ordered Mg$_{0.5}$Cd$_{0.5}$S (P3m1, no. 156), temperature: 300 by HSE06 -> lattice thermal conductivity along c at 300 K by the Boltzmann equation in HSE06 4.53 W/(m K)
PdGeS (P2$_1$3, no. 198), start: r²SCAN, carriers: electrons by G₀W₀@r²SCAN -> electron mass by G0W0, in the lightest direction 1.66 mₑ, electron mass by G0W0, in the heaviest direction 1.66 mₑ, assured density-of-states mass of the electrons by G0W0 3.23 mₑ, complexity factor of the electrons by G0W0 2.7, assured complexity factor of the electrons by G0W0 2.7
SnC$_2$H$_6$F$_2$ (P2$_1$/c, no. 14) by r²SCAN+rVV10 -> quadrupole splitting of ¹¹⁹Sn 4.97 mm/s
Be$_3$Hf$_2$O$_7$ (P$\bar{4}$2$_1$m, no. 113) by r2SCAN -> density 7.60 g/cm³, energy above competing phases 131 meV/atom, cohesive energy 6.93 eV/atom
BaPbTi$_2$O$_6$ (P6$_3$mc, no. 186) by r²SCANh (remark: without LO-TO splitting) -> highest zone-center phonon frequency 825 cm-1
PtSi$_2$ (Cmce, no. 64), without spin polarization by r2SCAN -> formation energy -0.40 eV/atom
LuHf$_3$Be$_4$Ge$_3$Si (P$\bar{6}$m2, no. 187) by r2SCAN -> shear modulus 111 GPa, Young's modulus 260 GPa
ZnTi$_6$N$_4$ (Cmcm, no. 63) by r2SCAN -> formation energy -1.53 eV/atom